Simulation summary

Formula; Space group; Method; Remark; Magnetic moment [μ_B/atom]
rhombohedral Mg8NiAl15O32; R-3m; r2SCAN; the magnetic order is undecided; 0.02
orthorhombic HfW15C16; Fmm2; r2SCAN; -; 0.00
orthorhombic CuGeAsTe; Pca21; r2SCANh; -; 0.00
triclinic NiHg7As8P8; P1; r2SCAN+rVV10; -; 0.00
rhombohedral ZnIn2SnO6; R3; HSE06; -; 0.00
hexagonal ThCoSn; P-62m; r2SCAN; -; 0.00
MoRu6Al5; Immm; r2SCAN; -; 0.00
NASICON-type KZr2(AsO4)3; -; r2SCAN; -; 0.00
monoclinic Ta2NbTe6; C2/m; r2SCAN+D4; -; 0.00
Na12Co4(TeO4)(CO3)4(PO4)3; P1; r2SCAN+U; the magnetic order is undecided; 0.02
trigonal Zn3In2Se6; P3m1; r2SCAN+rVV10; -; 0.00
orthorhombic CaIrCu; Imma; r2SCAN; -; 0.10